DFT results

crystal	space group	system	functional	remark	result
TiH(NH₂)F* → Ti(NH₂)F* + H* step on a TiN(100) slab	-	-	non-spin-polarized r2SCAN+rVV10//rev-vdW-DF2 in VASP	the same calculation in rev-vdW-DF2 missed its lab check; these minima needn't be the lowest	ΔE‡_fwd relative to the local minimum adjoining the TS on the reactant side 1.145 eV; reverse barrier from the local minimum just after the transition state 0.430 eV
H-terminated Si(001)-(2×1) except at the reaction site	-	reaction CH3* + H* → CH4(g) (recombinative desorption) at neighbouring atoms of two dimers in one row (Si-CH3 and Si-H), slab model with a 2.36 nm² lateral cell	rev-vdW-DF2//r2SCAN+rVV10	r2SCAN+rVV10 missed its lab check on barriers; a state with two lone dangling bonds may have a lower, spin-polarized form	E_a 2.88 eV; reverse barrier from the adsorbed products 0.93 eV
amorphous HfO₂ with 6.7 OH/nm²	-	reaction O-H* + HfCp2Cl2 → O-Hf(C5H5)Cl2* + CpH (HfCp2Cl2 = dichlorobis(cyclopentadienyl)hafnium) at a full inhibitor layer of (dimethylamino)trimethylsilane (bound by SiMe3(NMe2) + H* → SiC3H9* + C2H7N; 2.5 per nm²), less one molecule per cell,, 1.19 nm² of surface per supercell	optB88-vdW//r2SCAN+rVV10	not checked against measurements; from a constrained structure, not a true saddle; one patch of a glass that a learned potential made	ΔE_TS (vs. separated reactants) 1.13 eV; barrier height measured from the adsorbed state 2.44 eV; shift of the transition-state energy by the inhibitor, inhibited less uninhibited surface, each at its best site 1.86 eV
wurtzite AlN with Zn on 16.7% of the cation sites and Hf on 16.7% of the cation sites	-	(0001) film at -2% biaxial strain, one quasi-random Al32Zn8Hf8N48 cell	HSE06 on r2SCAN+rVV10 geometries	this method missed its lab check	calculated band-gap energy (counting any defect levels) 3.0 eV
a-InGaZnO₄ (low density, 5.24 g/cc)	-	O atom (bonded to 1 In and 2 Ga at 1.81 to 2.15 Å), pristine, quenched model 8	HSE06 on r2SCAN geometries	such values missed their lab check; a learned potential made the glass	C_Q(¹⁷O) 4.40 MHz
hole-induced peroxide defect (self-trapped holes, net charge +2) in amorphous In-Ga-Zn oxide of atomic ratio In:Ga:Zn = 4:1:1	-	on atoms no more than a few Å from an O site at the VB top that originally had one Zn–O bond of 1.98 Å and In–O bonds of 2.05 and 2.13 Å	r²SCAN	a learned potential made the glass; not checked against measurements, and a related check on crystals missed; a single hole may be bound too weakly; one site in one model	trap depth E_c − E_t (+/2+) 0.88 eV; trap level E_t − E_v (+/2+) 0.34 eV
gas-phase reaction Zr(NHtBu)4 → Zr(NHtBu)3 + NHtBu	-	-	a collision-limit estimate on PBE0-D3(BJ)	not checked against measurements	log10 of an upper bound on the high-pressure rate constant in s⁻¹ at 200 °C -20.9; log10 of an upper bound on the high-pressure rate constant in s⁻¹ at 300 °C -13.6; log10 of an upper bound on the high-pressure rate constant in s⁻¹ at 400 °C -8.5
Ti	P6₃/mmc	randomly located boron interstitial defects (B_i), defect-to-lattice-site ratio 6.2:100	LDA on PBEsol geometries	-	Fermi-level DOS per atom 1.0 states/(eV atom)